First-principles data

formula  space group  theory  remark  ΔH_mix relative to Ti4N (Cmmm) and Hf4N (Cmmm) [meV atom⁻¹]
HfTi3N  Amm2  HSE06  doubtful: it includes the strain energy of another functional's geometry  43.90
Hf2Ti2N  Cmmm  RPA@r2SCAN  doubtful: the cell and its end members may not have kept one structure  4.517